Computed values

hybrid DFT (HSE06) gives a vacancy–P defect pair (VSi–PSi) in 4H-silicon carbide (4H polytype, charge -1, spin 1, on the hexagonal site of Si and the quasi-cubic site of Si, about Cs symmetry, nucleus: P with 4 C at 1.69 to 1.86 Å, part of the defect, 3.73 Å from the atom with the most spin) (remark: the isotropic part lacks core polarization) a principal ³¹P hyperfine value (smallest in size) of -0.52 MHz, a principal ³¹P hyperfine value (middle in size) of -1.66 MHz and a principal ³¹P hyperfine value (largest in size) of -2.33 MHz.

hybrid DFT (HSE06) predicts that a vacancy–vacancy defect pair (VP–VGa) in GaP (gallium phosphide) (charge +1, spin 1/2, about Cs symmetry, nucleus: P with 4 Ga at 2.36 to 2.38 Å, 3.84 Å from the atom with the most spin) (remark: the isotropic part lacks core polarization) has a principal ³¹P hyperfine value (smallest in size) of 15.6 MHz, a principal ³¹P hyperfine value (middle in size) of 16.2 MHz and a principal ³¹P hyperfine value (largest in size) of 64.0 MHz.

hybrid DFT (HSE06) predicts that a vacancy on the In sublattice (VIn) in InP (indium phosphide) (charge -1, spin 1, about C2v symmetry, nucleus: P with 3 In at 2.52 to 2.53 Å, 3.99 Å from the atom with the most spin, mean of 2 alike) (remark: a lower, rearranged state exists; the ground state is unsure; the isotropic part lacks core polarization) has a principal ³¹P hyperfine value (smallest in size) of 57.6 MHz, a principal ³¹P hyperfine value (middle in size) of 58.7 MHz and a principal ³¹P hyperfine value (largest in size) of 78.2 MHz.

hybrid DFT (HSE06) predicts that a P dopant on a Si site (PSi) in β-silicon nitride (charge 0, spin 1/2, about C1 symmetry, nucleus: P with 4 N at 1.67 to 1.81 Å, part of the defect and with the most spin) (remark: this charge is never the stable one; the isotropic part lacks core polarization) has a principal ³¹P hyperfine value (smallest in size) of 593 MHz, a principal ³¹P hyperfine value (middle in size) of 594 MHz and a principal ³¹P hyperfine value (largest in size) of 962 MHz.